| formula | case | method | remark | ¹⁷O quadrupolar coupling constant C_Q [MHz] | ηQ |
|---|---|---|---|---|---|
| a-InGaZnO4 | O atom (bonded to 2 In, 1 Ga and 1 Zn; 3.24 Å from the defect) at interstitial H (charge -1; as a hydroxyl; nearest metals Zn at 2.4 Å, Zn at 2.5 Å, In at 2.6 Å, Zn at 3.0 Å and Ga at 3.4 Å) | r²SCAN | such values missed their lab check; a learned potential made the glass; metals trap two of the electrons, and in HSE06 such forms are almost never as stable as charge +1; the sign means little, as η is near 1 | -2.42 | 0.98 |